{"compound": "amorphous hydrogenated silicon carbonitride (a-SiCN:H) containing 39 at.% hydrogen (Si₃₆N₂₂C₂₈H₅₄ model)", "system": "reaction Si-H + H2S → Si-SH + H2 of one molecule with one Si-H bond, at one 1.49 Å bond picked for a low transition state, with the attacked Si bonded to 1 H, 2 N and 1 C, and the leaving H to 1 Si, at the transition state", "method": "r2SCAN+rVV10", "remark": "the glass is a bond-switching model; other bonds change too", "q_Bader(attacked Si) [e]": 2.79, "AIM charge on the departing hydrogen atom [e]": -0.01, "net atomic charge of the molecule's S from Bader analysis [e]": -0.56, "Bader charge of the transferred hydrogen [e]": -0.02}
{"compound": "amorphous Si₄₄O₆₆ cell representing SiOₓ at x = 1.5", "system": "reaction Si-O + H2O → Si-OH + H-O of one molecule with one Si-O bond, at one 1.63 Å bond picked for a low product, with the attacked Si bonded to 4 O, and the leaving O to 2 Si at an angle of 153° to the bond, in the product", "method": "r2SCAN+rVV10", "remark": "the glass is a bond-switching model", "q_Bader(attacked Si) [e]": 3.27, "AIM charge on the departing oxygen atom [e]": -1.48, "net atomic charge of the molecule's O from Bader analysis [e]": -1.42, "Bader charge of the transferred hydrogen [e]": 0.67}
{"compound": "amorphous SiOCN with 11% H (modelled as Si40O40N18C10H14)", "system": "reaction Si-O + H2O → Si-OH + H-O of one molecule with one Si-O bond, at one 1.66 Å bond picked as typical, with the attacked Si bonded to 2 O, 1 N and 1 C, and the leaving O to 2 Si at an angle of 120° to the bond, in the product", "method": "r2SCAN+rVV10", "remark": "the glass is a bond-switching model; the attacked bond doesn't fully break", "q_Bader(attacked Si) [e]": 3.11, "AIM charge on the departing oxygen atom [e]": -1.50, "net atomic charge of the molecule's O from Bader analysis [e]": -1.45, "Bader charge of the transferred hydrogen [e]": 0.66}
{"compound": "a-SiO₂", "system": "reaction Si-O + HCl → Si-Cl + H-O of one molecule with one Si-O bond, pre-reaction complex at a representative 1.62 Å Si–O bond, attacked Si coordinated by 4 O, leaving O by 2 Si at 140° to that bond", "method": "r2SCAN+rVV10", "remark": "a learned potential made the glass", "q_Bader(attacked Si) [e]": 3.26, "AIM charge on the departing oxygen atom [e]": -1.63, "net atomic charge of the molecule's Cl from Bader analysis [e]": -0.32, "Bader charge of the transferred hydrogen [e]": 0.32}
{"compound": "a-Si₄O₅N₂", "system": "reaction Si-O + HF → Si-F + H-O of one molecule with one Si-O bond, in the activated complex for reaction at Si in 4-fold O coordination, cleaving a typical 1.59 Å bond to O that links 2 Si at an angle of 128°", "method": "r2SCAN+rVV10", "remark": "a learned potential made the glass; the attacked bond doesn't fully break; a higher saddle may lie on the way", "q_Bader(attacked Si) [e]": 3.28, "AIM charge on the departing oxygen atom [e]": -1.58, "net atomic charge of the molecule's F from Bader analysis [e]": -0.81, "Bader charge of the transferred hydrogen [e]": 0.70}
{"compound": "amorphous silicon nitride with excess silicon and 13 at.% incorporated H (SiN:H, simulated as Si₅₂N₅₆H₁₆)", "system": "reaction Si-N + HF → Si-F + H-N of one molecule with one Si-N bond, single representative site, initially r(Si–N) = 1.75 Å, 4 N on the attacked Si, 3 Si on the leaving N, angles to the bond 118°/127°, transition state", "method": "r2SCAN+rVV10", "remark": "the glass is a bond-switching model; the attacked bond doesn't fully break; a higher saddle may lie on the way", "q_Bader(attacked Si) [e]": 3.06, "AIM charge on the departing nitrogen atom [e]": -2.12, "net atomic charge of the molecule's F from Bader analysis [e]": -0.83, "Bader charge of the transferred hydrogen [e]": 0.55}
{"compound": "a-CaMgSi₂O₆", "system": "reaction Si-O + H2O → Si-OH + H-O of one molecule with one Si-O bond, pre-reaction complex at one 1.7 Å bond chosen for a low-energy transition state, attacked Si bonded to 5 O, leaving O bonded to 2 Si, Si–O–Si angle 126°", "method": "r2SCAN+rVV10", "remark": "a learned potential made the glass; other bonds change too", "q_Bader(attacked Si) [e]": 3.25, "AIM charge on the departing oxygen atom [e]": -1.60, "net atomic charge of the molecule's O from Bader analysis [e]": -1.40, "Bader charge of the transferred hydrogen [e]": 0.67}
{"compound": "Si₃₀C₁₀O₅₅H₃₀ model of organosilicate glass (SiCOH) with a methyl-to-silicon ratio of 1:3", "system": "reaction Si-O + NH3 → Si-NH2 + H-O of one molecule with one Si-O bond, reaction product at one 1.62 Å bond chosen for a low-energy saddle point, where the attacked Si had 4 O neighbours and the leaving O had 2 Si, its other bond lying at 122° to this one", "method": "r2SCAN+rVV10", "remark": "the glass is a bond-switching model", "q_Bader(attacked Si) [e]": 3.22, "AIM charge on the departing oxygen atom [e]": -1.52, "net atomic charge of the molecule's N from Bader analysis [e]": -1.61, "Bader charge of the transferred hydrogen [e]": 0.66}
{"compound": "amorphous SiC:H with a hydrogen content of 42 at.% (simulation cell Si₄₀C₄₄H₆₀)", "system": "reaction Si-H + H2O → Si-OH + H2 of one molecule with one Si-H bond, at one 1.49 Å bond picked for a low product, with the attacked Si bonded to 1 H and 3 C, and the leaving H to 1 Si, at the transition state", "method": "r2SCAN+rVV10", "remark": "the glass is a bond-switching model", "q_Bader(attacked Si) [e]": 2.80, "AIM charge on the departing hydrogen atom [e]": -0.59, "net atomic charge of the molecule's O from Bader analysis [e]": -1.35, "Bader charge of the transferred hydrogen [e]": 0.55}
{"compound": "organosilicate glass (SiCOH) with 25% of the bridging O atoms replaced by CH₂ (Si₃₂C₁₆O₄₈H₃₂ supercell)", "system": "reaction Si-C + H2O → Si-OH + H-C of one molecule with one Si-C bond, pristine host without the molecule, one typical scissile bond (1.86 Å), target Si bearing 2 O and 2 C, leaving-group C attached to 2 H and 2 Si at 108°, 110° and 118° to the scissile bond", "method": "r2SCAN+rVV10", "remark": "the glass is a bond-switching model", "q_Bader(attacked Si) [e]": 3.04, "AIM charge on the departing carbon atom [e]": -1.41}
{"compound": "amorphous hydrogenated silicon carbonitride (a-SiCN:H) containing 21 at.% hydrogen (Si₄₆N₃₂C₂₆H₂₈ model)", "system": "reaction Si-H + HF → Si-F + H2 of one molecule with one Si-H bond, at one 1.49 Å bond picked as typical, with the attacked Si bonded to H at 1.49, N at 1.81, C at 1.94 and C at 2.13 Å, and the leaving H to 1 Si, at the transition state", "method": "r2SCAN+rVV10", "remark": "the glass is a bond-switching model", "q_Bader(attacked Si) [e]": 2.63, "AIM charge on the departing hydrogen atom [e]": -0.48, "net atomic charge of the molecule's F from Bader analysis [e]": -0.76, "Bader charge of the transferred hydrogen [e]": 0.43}
{"compound": "a-Si₃N₄", "system": "reaction Si-N + NH3 → Si-NH2 + H-N of one molecule with one Si-N bond, initial state with the molecule next to one 1.8 Å bond chosen for a low-lying saddle point, target Si bound to 4 N, departing N bound to 3 Si at 114° and 115° from the bond", "method": "r2SCAN+rVV10", "remark": "a learned potential made the glass; other bonds change too", "q_Bader(attacked Si) [e]": 3.07, "AIM charge on the departing nitrogen atom [e]": -2.29, "net atomic charge of the molecule's N from Bader analysis [e]": -1.50, "Bader charge of the transferred hydrogen [e]": 0.42}